Simulation summary

Within HSE03, a neutral Cu-on-Al antisite (next to 12 Al) in CuAl7 (P1) (32-atom cell) is found to have a density of states within about 0.4 eV of the Fermi level of 0.300 states/eV per atom.
Pb substituting for Ta in TaMo2CrN2 (P4mm) (1 in 4) was studied in MS0 (remark: doubtful), where its density of states within about 0.4 eV of the Fermi level equals 0.364 states/eV per atom, its spin polarisation near the Fermi level equals -4.88 %, its net spin moment of the cell equals 6.993 μB and its largest spin moment on one atom equals 2.212 μB.
A substitutional Cd impurity at the Pd site in MgPd3Au3 (#176) (1 in 12) was studied in r2SCAN+SOC, where its density of states within about 0.4 eV of the Fermi level equals 0.333 states/eV per atom.
Within TPSS, a neutral Sn vacancy in SnGePbSi5 (Cm) (32-atom cell) is found to have a density of states within about 0.4 eV of the Fermi level of 0.256 states/eV per atom.
Ta2Sn4Pt2PSe15 (#6) (middle pair) was studied in r2SCAN+rVV10, where its density of states within about 0.4 eV of the Fermi level equals 0.263 states/eV per atom and its interaction energy of the pair (negative for attraction) equals -0.250 eV.
Au substituting for Pd (next to 7 Al, 1 Hf and 6 Pd) in HfPd3Al2 (P-3m1) (1 in 18) was studied in r2SCAN-L, where its density of states within about 0.4 eV of the Fermi level equals 0.457 states/eV per atom.
Au32Al15Ge (#139) was studied in DFT (r2SCAN), where its density of states within about 0.4 eV of the Fermi level equals 0.232 states/eV per atom.
Within WC, Co2Ni2IrAl5 (#12) is found to have a density of states within about 0.4 eV of the Fermi level of 0.486 states/eV per atom.
Within r2SCAN+D3(BJ), a substitutional Cu impurity at the Ag site in AgS2 (#69) (1 in 10) is found to have a density of states within about 0.4 eV of the Fermi level of 0.146 states/eV per atom.
A neutral vacancy on the Al sublattice (site 1 of 3) in Ti3CuAl2 (#10) (24-atom cell) was studied in hybrid DFT (HSE06), where its density of states within about 0.4 eV of the Fermi level equals 0.746 states/eV per atom.
Within hybrid DFT (HSE06), Sr2Rh4CuSb3 (#115) is found to have a density of states within about 0.4 eV of the Fermi level of 0.495 states/eV per atom.
Within DFT (PBEsol), Cu4CrFeSi2Se8 (#38) is found to have a density of states within about 0.4 eV of the Fermi level of 0.347 states/eV per atom, a spin polarisation near the Fermi level of 10.51 %, a largest spin moment on one atom of 3.488 μB and an energy of mixing from Cu2FeSiSe4 and Cu2CrSiSe4 in the I-42m structure of 1.118 meV/atom.
Within MS-B86bl, a substitutional Pt impurity at the Mo site in MoAl5 (#167) (1 in 8) is found to have a density of states within about 0.4 eV of the Fermi level of 0.302 states/eV per atom.
A substitutional In impurity at the Pd site in Zr2Pd2Cu2GaAl (#115) (25% In) was studied in DFT-LDA, where its density of states within about 0.4 eV of the Fermi level equals 0.340 states/eV per atom.
Within r2SCAN+SOC, Sr3Pd4Sn7 (#2) is found to have a density of states within about 0.4 eV of the Fermi level of 0.419 states/eV per atom.
Within HISS, a neutral vacancy on the Ag sublattice (8-fold site) in SrAg4 (#139) (25-atom cell) is found to have a density of states within about 0.4 eV of the Fermi level of 0.292 states/eV per atom.